DFT results

[harmonic transition-state theory on RPBE//rev-vdW-DF2] SiI2OH(ads) → SiIOH(ads) + I(ads) on hexagonal MoSi2(10-11) (Si termination) (remark: the surface itself rearranges; the barrier may be too low, as DFT didn't follow the whole path): log10 of the backward rate constant in s⁻¹ (300 °C, per site at unit coverages) = 7.5
[harmonic transition-state theory on RPBE//rev-vdW-DF2] reaction Ru(C2H4)Cp(CO)2* → RuCp(CO)2* + C2H4* on Ru(0001) (remark: the path may rise further; only an estimate, as no saddle converged): log10 of the backward rate constant in s⁻¹ (300 °C, per site at unit coverages) = 2.2
[harmonic transition-state theory on rev-vdW-DF2] the reaction SiH4* + Cl* → SiH3* + HCl* on Mo(321) precovered with 7.2 Cl per nm², 1.11 nm² cell (remark: this method missed its lab check on clean surfaces' barriers; the barrier may be far too high, as the path may not begin at the reactant's lowest pose; the layer rearranges into a higher form than its reference, and a lower one may exist; the path's real top is probably higher; a lower path, on which other bonds change too, may exist; only an estimate, as no saddle converged): log10 of the backward rate constant in s⁻¹ (300 °C, per site at unit coverages) = -10.6
[harmonic transition-state theory on r2SCAN+rVV10//rev-vdW-DF2] reaction Ir(cod)(Cp)* + O* → Ir(cyclo[CH2CH2CHCHCH2CHCHCH])(Cp)* + OH* on Ir(100), cod: 1,5-cyclooctadiene (remark: the same calculation in rev-vdW-DF2 missed its lab check on barriers; an adsorbate's ring lies on the surface, and has nearly left its metal): log10 of the backward rate constant in s⁻¹ (300 °C, per site at unit coverages) = -32.9
[harmonic transition-state theory on r2SCAN+rVV10//rev-vdW-DF2] reaction Ni(tmeda)Cl* + Al(C2H5)3Cl* → Ni(tmeda)(C2H5)Cl* + Al(C2H5)2Cl* on Al-terminated NiAl(100), tmeda: tetramethylethylenediamine (remark: the same calculation in rev-vdW-DF2 missed its lab check on barriers; a bond is so stretched that an adsorbate may be little more than its pieces; a pose with a barely broken bond is lower; close to its periodic image, so may depend on the cell's size; a much lower path may exist; only an estimate, as no saddle converged; further bonds break past the saddle): log10 of the backward rate constant in s⁻¹ (300 °C, per site at unit coverages) = 1.9
[harmonic transition-state theory on r2SCAN+rVV10//rev-vdW-DF2] reaction Hf(MeCp)2N* + H* → Hf(MeCp)N* + MeCpH* on Hf/N-terminated HfN(100), MeCpH: 1-methylcyclopentadiene (remark: the same calculation in rev-vdW-DF2 missed its lab check on barriers; the saddle is only one stage's, and another may be higher; the barrier may be far too high, as the path may not begin at the reactant's lowest pose; DFT didn't follow the whole path): log10 of the backward rate constant in s⁻¹ (300 °C, per site at unit coverages) = 2.6
[harmonic transition-state theory on r2SCAN+rVV10//rev-vdW-DF2] dissociation of adsorbed Si3H8 into adsorbed SiH3SiH2SiH2 and H on PF3-precovered Co/Si-terminated CoSi(100) (4.3 PF3/nm²), cell cross-section 1.17 nm^2 (remark: the same calculation in rev-vdW-DF2 missed its lab check on clean surfaces' barriers; an adsorbed state may be short-lived; the slab's lower magnetic state isn't used): log10 of the backward rate constant in s⁻¹ (300 °C, per site at unit coverages) = 12.2